Computed values

We ran r2SCAN on Mg2PtSi in P63/mmc and found that its density is 6.69 g/cm³, its cohesive energy is 4.11 eV/atom and its states at Fermi level is 0.203 per eV per atom.

When Cd1 Cs1 La1 Se3 in Cmcm, #63 is calculated with r2SCAN+rVV10, the density is 5.15 g/cm³, the energy above competing phases is -7 meV/atom and the cohesive energy is 4.06 eV/atom.

When Mg1 Rh3 Te6 in Pc, #7 is calculated with r2SCAN, the density is 7.66 g/cm³, the energy above competing phases is 122 meV/atom, the cohesive energy is 3.62 eV/atom and the states at Fermi level is 0.51 per eV per atom.

We ran r2SCAN+rVV10 on Cl5 Cs1 Tl4 in P4/m, #83 and found that its density is 6.53 g/cm³, its energy above competing phases is 8 meV/atom and its cohesive energy is 3.11 eV/atom.

When BaPd2Si in Pnma is calculated with r2SCAN, the density is 6.76 g/cm³, the energy above competing phases is 4 meV/atom, the cohesive energy is 4.48 eV/atom and the states at Fermi level is 0.28 per eV per atom.

We ran LDA on Zn2B3O6 in I-43m and found that its density is 4.55 g/cm³.

We ran r2SCAN on Nb1 Si1 Y1 in I4/mmm, #139 and found that its density is 5.61 g/cm³, its energy above competing phases is 39 meV/atom, its cohesive energy is 5.75 eV/atom and its states at Fermi level is 0.63 per eV per atom.

When O3 Si1 Sn1 in R-3, #148 is calculated with r2SCAN+rVV10, the density is 4.85 g/cm³, the energy above competing phases is 50 meV/atom and the cohesive energy is 5.70 eV/atom.